First-principles data

We ran r2SCAN on Sr3CuZn3 [C2/m] and found that its formation energy from the elements is -0.17 eV atom⁻¹.
We ran r2SCAN on RhAs2 [P21/c] (elements: metals) and found that its minimum swap energy ΔE_swap over pairs of unlike atoms is 4.30 eV.
We ran r²SCAN+rVV10 on intermetallic SrNiSn2 [Cmcm] and found that its G is 34 GPa and its Young's modulus E is 87 GPa.
We ran r²SCAN+U+rVV10 on β′-MoO3 and found that its compression modulus is 46 GPa.